RPBE+SOC gives fluorite-type CoSi2 a near-Fermi-level density of states (DOS, window half-width ≈ 0.2 eV) of 0.344 states/eV per atom and an avg. Fermi velocity vF of 7.453 10⁵ m/s.
AM05 gives TiMoCo2 [Cmmm] a near-Fermi-level density of states (DOS, window half-width ≈ 0.2 eV) of 1.053 states/eV per atom and an avg. Fermi velocity vF of 3.363 10⁵ m/s.
r2SCAN meta-GGA gives Sr2ZnBi2 [Ibam] (+2.4% uniaxial strain along [001]) (remark: doubtful) a near-Fermi-level density of states (DOS, window half-width ≈ 0.2 eV) of 0.038 states/eV per atom.
r2SCAN meta-GGA gives Mn3Se2 [P4mm] a near-Fermi-level density of states (DOS, window half-width ≈ 0.2 eV) of 0.429 states/eV per atom, a spin polarization near the Fermi level of -94.24 % and a largest atomic spin magnetic moment of 4.214 μB.
DFT (PBE) gives WVC2 [Pmm2] (+1% biaxial strain in the (001) plane) a near-Fermi-level density of states (DOS, window half-width ≈ 0.2 eV) of 0.734 states/eV per atom and an avg. Fermi velocity vF of 3.020 10⁵ m/s.
DFT (PBE) gives BaPbO2S [P4/mmm] (at 4.5 GPa) (remark: doubtful) a near-Fermi-level density of states (DOS, window half-width ≈ 0.2 eV) of 0.231 states/eV per atom.
DFT (PBE) gives TiVF6Cl2 [Fm-3m] (remark: doubtful) a near-Fermi-level density of states (DOS, window half-width ≈ 0.2 eV) of 1.216 states/eV per atom and a spin polarization near the Fermi level of 99.72 %.
r2SCAN+rVV10 gives AgGaTe2 [R3m] a near-Fermi-level density of states (DOS, window half-width ≈ 0.2 eV) of 0.527 states/eV per atom and an avg. Fermi velocity vF of 6.506 10⁵ m/s.
rev-vdW-DF2 predicts that Hf2WS3Te3 [Cm] has a near-Fermi-level density of states (DOS, window half-width ≈ 0.2 eV) of 0.552 states/eV per atom.
DFT (PBEsol) gives a two-dimensional (2D) nanosheet of MoTiSe4 a near-Fermi-level density of states (DOS, window half-width ≈ 0.2 eV) of 0.595 states/eV per atom.
TPSS predicts that L12 Cu3Ag (-2% biaxial strain in the (001) plane) has a near-Fermi-level density of states (DOS, window half-width ≈ 0.2 eV) of 0.273 states/eV per atom, a strain energy per atom of 7.399 meV atom⁻¹ and a mean in-plane stress (negative in compression) of -3.660 GPa.
RPBE predicts that SnPbGe2 [R3m] (-0.5% uniaxial strain along [0001]) has a near-Fermi-level density of states (DOS, window half-width ≈ 0.2 eV) of 0.139 states/eV per atom, a strain energy per atom of 0.149 meV atom⁻¹ and an applied uniaxial stress (σ > 0 for tension) of -0.323 GPa.
DFT-LDA gives Ru2GeSi [Pmn21] (+1% biaxial strain in the (001) plane, other dimensions held) a near-Fermi-level density of states (DOS, window half-width ≈ 0.2 eV) of 0.721 states/eV per atom.
r2SCAN+rVV10 predicts that Ge2Si3C3Sn2 [R3m] has a near-Fermi-level density of states (DOS, window half-width ≈ 0.2 eV) of 0.155 states/eV per atom.
PBE+D3(BJ) predicts that VNbSe4 [P-6m2] (-1.6% biaxial strain in the (0001) plane) has a near-Fermi-level density of states (DOS, window half-width ≈ 0.2 eV) of 0.597 states/eV per atom, a spin polarization near the Fermi level of -15.50 %, a largest atomic spin magnetic moment of 0.855 μB, a strain energy per atom of 6.709 meV atom⁻¹ and a mean in-plane stress (negative in compression) of -3.139 GPa.
r2SCAN+rVV10 gives PbGe2SnTe5 [P3m1] a near-Fermi-level density of states (DOS, window half-width ≈ 0.2 eV) of 0.389 states/eV per atom.